We ran r²SCAN on ScMgB (space group P-3m1, no. 164) and found that its volume per atom is 16.7 Å^3/atom.
When V2Be3Si (space group R-3m, no. 166) is calculated with r²SCAN, the volume per atom is 10.2 Å^3/atom.
When KAcTc2O6 (space group P4/mmm) is calculated with r2SCAN+rVV10, the volume per atom is 12.6 Å^3/atom.
When La3Pd3Bi2Sb (space group Cmc21, no. 36) (no spin) is calculated with r²SCAN, the volume per atom is 26.2 Å^3/atom.